First-principles data

HSE06 hybrid DFT predicts that tin-site indium adjacent to tin-site antimony (In_Sn–Sb_Sn) in cassiterite (tin dioxide) (charge +1, spin 1/2, about Cs symmetry, nucleus: Sn with 6 O at 2.04 to 2.12 Å, 4.88 Å from the atom with the most spin, mean of 2 alike) has a net unpaired spin inside the atomic Voronoi polyhedron of 0.000 electrons.
r2SCAN on HSE06 geometries predicts that oxygen-site nitrogen adjacent to oxygen-site nitrogen (N_O–N_O) in cubic yttrium oxide in Ia-3 (charge -1, spin 1/2, about C2 symmetry, nucleus: Y with 5 O at 2.25 to 2.35 Å and 1 N at 2.35 Å, 2.35 Å from the atom with the most spin, mean of 2 alike) (remark: this charge is never the stable one) has a net unpaired spin inside the atomic Voronoi polyhedron of 0.026 electrons.
HSE06 hybrid DFT gives gallium-site iron adjacent to gallium-site germanium (Fe_Ga–Ge_Ga) in alpha-gallium nitride (charge 0, spin 2, about C1 symmetry, nucleus: Ga with 4 N at 1.94 to 1.95 Å, 3.22 Å from the atom with the most spin) a net unpaired spin inside the atomic Voronoi polyhedron of 0.006 electrons, a s-projected spin magnetization within the atom's PAW sphere of 0.001 electrons, an integrated p spin density inside the atomic PAW sphere of 0.001 electrons and a d-orbital spin population in the atom's PAW sphere of 0.002 electrons.
HSE06 hybrid DFT predicts that a phosphorus vacancy defect adjacent to hydrogen in an interstitial position (Vac_P–H_i) in 3C-gallium phosphide (charge +1, spin 1/2, about Cs symmetry, nucleus: Ga with 3 P at 2.31 to 2.32 Å, 4.03 Å from the atom with the most spin, mean of 2 alike) (remark: this charge is never the stable one) has a net unpaired spin inside the atomic Voronoi polyhedron of 0.071 electrons, a s-projected spin magnetization within the atom's PAW sphere of 0.004 electrons, an integrated p spin density inside the atomic PAW sphere of 0.036 electrons and a d-orbital spin population in the atom's PAW sphere of 0.002 electrons.
HSE06 hybrid DFT predicts that aluminum-site magnesium adjacent to aluminum-site titanium (Mg_Al–Ti_Al) in 2H-aluminum nitride (charge +1, spin 1/2, about Cs symmetry, nucleus: Ti with 4 N at 1.88 to 1.93 Å, part of the defect, 4.99 Å from the atom with the most spin) has a net unpaired spin inside the atomic Voronoi polyhedron of 0.001 electrons and a d-orbital spin population in the atom's PAW sphere of 0.001 electrons.
DD-PBE0 on HSE06 geometries gives gold at a substitutional site adjacent to germanium at a substitutional site (Au_Si–Ge_Si) in c-silicon (charge 0, spin 3/2, about C3v symmetry, nucleus: Si with 3 Si at 2.34 Å and 1 Au at 2.42 Å, 2.42 Å from the atom with the most spin, mean of 3 alike) (remark: the ground state is unsure) a net unpaired spin inside the atomic Voronoi polyhedron of 0.278 electrons.
HSE06 hybrid DFT gives phosphorus-site carbon adjacent to a phosphorus vacancy defect (C_P–Vac_P) in ZB indium phosphide (charge +1, spin 1/2, about Cs symmetry, nucleus: In with 4 P at 2.55 to 2.58 Å, 4.1 Å from the atom with the most spin) (remark: this charge is never the stable one) a net unpaired spin inside the atomic Voronoi polyhedron of 0.009 electrons, a s-projected spin magnetization within the atom's PAW sphere of 0.002 electrons, an integrated p spin density inside the atomic PAW sphere of 0.005 electrons and a d-orbital spin population in the atom's PAW sphere of 0.002 electrons.
PBEsol on HSE06 geometries gives hafnium-site aluminum adjacent to hafnium-site tungsten (Al_Hf–W_Hf) in baddeleyite-type hafnium oxide (charge 0, spin 1/2, about C1 symmetry, nucleus: Hf with 7 O at 2.02 to 2.24 Å, 3.38 Å from the atom with the most spin) a net unpaired spin inside the atomic Voronoi polyhedron of 0.009 electrons.
r2SCAN on HSE06 geometries gives a gallium-on-arsenic antisite adjacent to arsenic-site oxygen (Ga_As–O_As) in zinc blende gallium arsenide (charge 0, spin 1/2, about C1 symmetry, nucleus: Ga with 4 Ga at 2.37 to 2.50 Å, part of the defect and with the most spin) a net unpaired spin inside the atomic Voronoi polyhedron of 0.231 electrons.
r2SCAN on HSE06 geometries predicts that C on Si's site next to P on Si's site in 4H-SiC in P63mc (4H polytype, charge 0, spin 1/2, on the quasi-cubic site of Si and the quasi-cubic site of Si, about C1 symmetry, nucleus: C with 3 C at 1.56 to 1.57 Å, part of the defect and with the most spin) (remark: this charge is never the stable one) has a net unpaired spin inside the atomic Voronoi polyhedron of 0.572 electrons.
PBEsol on HSE06 geometries predicts that titanium at a substitutional site (Ti_C) in diamond (carbon) (charge +1, spin 1/2, about C1 symmetry, nucleus: Ti with 12 C at 1.81 to 2.61 Å, part of the defect and with the most spin) has a net unpaired spin inside the atomic Voronoi polyhedron of 0.151 electrons.
HSE06 hybrid DFT gives hafnium-site gallium adjacent to hafnium-site gallium (Ga_Hf–Ga_Hf) in ordered Hf0.5Zr0.5O2 in Pc (polar orthorhombic phase, Hf and Zr in alternate (001) planes, charge -1, spin 1/2, about C1 symmetry, nucleus: Zr with 7 O at 2.03 to 2.29 Å, 2.19 Å from the atom with the most spin) (remark: this charge is never the stable one) a net unpaired spin inside the atomic Voronoi polyhedron of -0.009 electrons, a s-projected spin magnetization within the atom's PAW sphere of -0.001 electrons and a d-orbital spin population in the atom's PAW sphere of -0.007 electrons.